Computed values

crystal & space group & case & method & remark & result \\
\hline
NbCr2 & Fd-3m & on the lattice of VCr2 & MS2 & - & theoretical bandgap 0.0 eV \\
CaSn3Te4 & Pm-3m & - & DFT-LDA & - & θ_D from the mean sound velocity 222.7 K \\
Hg₃MgSSe₂Te & Cm & (100) biaxial strain, ε = +1.2% & GGA-PBEsol & - & mean atomic volume 29 A^3/atom \\
CdMg₃Te₄ & P4̄3m & - & vdW-DF3-opt2 & - & E_form -0.8 eV atom⁻¹ \\
AlZnNi₃Ca & P2/m & uniaxially strained by -1.5% along [100] & r²SCAN & - & largest Zn–ligand distance in the first coordination shell 2.597 Å; mean lateral strain ε_lat 0.439 % \\
PbSr₄Te₃Se₂ & Cm & - & r²SCAN+rVV10 & - & theoretical bandgap 2.2 eV \\
ZnCu₂Br₄ & P4̄2m & 1.5 GPa & PET-OMAD-S (machine-learned potential) & - & lowest optical-branch frequency at the BZ center (negative for an imaginary mode) 40.63 cm-1 \\
TaPO₅ & P4/nmm & 10 GPa & r²SCAN & - & ε_s 13 \\
WPt2Cu & P4/mmm & - & PET-OMAD-S (machine-learned potential) & - & isotropic shear modulus μ (Hill approximation) 101.8 GPa; VRH Young's modulus 266.4 GPa; elastic stiffness constant C11 386.7 GPa; elastic stiffness constant C12 145.3 GPa; elastic stiffness constant C13 183.5 GPa; elastic stiffness constant C33 300.2 GPa \\
RePtMo2S8 & P-6m2 & - & DFT-LDA & doubtful: it includes the strain energy of another functional's geometry & E_form -0.6 eV atom⁻¹ \\
Sn₂GeSi₂ & R3̄m & (0001) biaxial strain, ε = +1.6% & GFN1-xTB (tight binding) & - & strain energy per atom 3.740 meV atom⁻¹; avg. in-plane stress (+ = tension) 1.454 GPa \\
CsK2Ac3Te6 & C2/m & - & r²SCAN & - & E_form -1.8 eV atom⁻¹ \\
PbCaO₂S & P4mm & in the unit cell of CaSnO₂S & HSE & - & theoretical bandgap 1.1 eV \\
HfSi₂O₆ & Cm & - & MACE-MPA-0 (machine-learned potential) & - & E_form -2.9 eV atom⁻¹ \\
MoWTiSi₆ & Fmm2 & - & TM & - & mean atomic volume 13 A^3/atom \\
ScAgFr₂Br₂Cl₄ & I4/mmm & - & r²SCAN & - & E_form -2.0 eV atom⁻¹ \\
AlGa₂B₂N₅ & R3m & - & r²SCAN & - & hole effective mass m_h* harmonically averaged over directions 0.610 mₑ \\
In2GaAlSb4 & P3m1 & - & GGA-PBEsol & - & DOS near E_F (about ±0.2 eV) 0.033 states/eV per atom; isotropic shear modulus μ (Hill approximation) 23.79 GPa; VRH Young's modulus 61.04 GPa; elastic stiffness constant C11 80.43 GPa; elastic stiffness constant C12 33.21 GPa; elastic stiffness constant C13 24.23 GPa \\
ZnInZr₆ & Pm3̄ & - & GGA-PBEsol & - & Poisson's ratio (Hill) 0.264; v_L (polycrystal) 5.066 km s⁻¹; v_t (polycrystal) 2.870 km s⁻¹; θ_D from the mean sound velocity 345.7 K \\
MoV₂O₈ & Cmm2 & ε = +2% along [001], all other strain components zero & CAM-B3LYP & - & theoretical minimum direct band gap 5.725 eV \\
CaMgGe & P4/nmm & - & DFT-LDA & doubtful: it includes the strain energy of another functional's geometry & E_form -0.6 eV atom⁻¹ \\
Al₃Fe₂Mn & P4/mmm & 4 GPa & GGA-PBEsol & - & theoretical bandgap 0.0 eV \\
Sn₂Zn₂As₃Sb & C2 & - & SG4 & - & bulk modulus B_0 58 GPa \\
Ga₂ScLa & Cmmm & - & HSE & - & DOS near E_F (about ±0.4 eV) 0.453 states/eV per atom \\
SnAuAs & P3m1 & - & TM & - & E_form 0.0 eV atom⁻¹ \\
NbGe₂ & I4/mmm & - & HSE & without LO-TO splitting & highest-frequency Γ mode without LO–TO splitting 222 cm-1 \\
SnCd₂SiAs₄ & I4̄2m & uniaxially strained by +2.4% along [100] & MACE-MPA-0 (machine-learned potential) & - & lowest optical-branch frequency at the BZ center (negative for an imaginary mode) 44.32 cm-1 \\
Mg2CdHgZn2Te6 & P2 & - & r²SCAN & - & mean atomic volume 29 A^3/atom \\
Hg₃Pb₃S₄Se₂ & P3m1 & - & r²SCAN+D3(BJ) & doubtful: it includes the strain energy of another functional's geometry & E_form -0.4 eV atom⁻¹ \\
Ta₂CaBa₂O₈ & R3̄m & - & r²SCAN & doubtful: two programs disagree under PBEsol & lattice constant c 20.73 Å \\
Fe6ZnGe & P4/mmm & +0.8% biaxial strain in the (001) plane & AM05 & - & DOS near E_F (about ±0.2 eV) 0.499 states/eV per atom; spin polarization ratio near the Fermi energy -36.80 %; maximum site-projected spin moment 2.454 Bohr magnetons \\
NbRb₃Se₃Te & R3m & - & r²SCAN & - & E_form -1.2 eV atom⁻¹ \\